DFT results

| compound | space group | theory | phonon mean free path at 50% cumulative lattice thermal conductivity at room temperature (BTE, r2SCAN+U) [nm] | Γ_4ph/Γ_total of heat-carrying phonons at room temperature (r2SCAN+U, BTE) [%] |
|---|---|---|---|---|
| Mn2Ge3O8 | C2/m | r2SCAN+U | 50.3 | 4.1 |
| rhodochrosite (manganese carbonate) | R-3c | r2SCAN+U | 14.7 | 9.9 |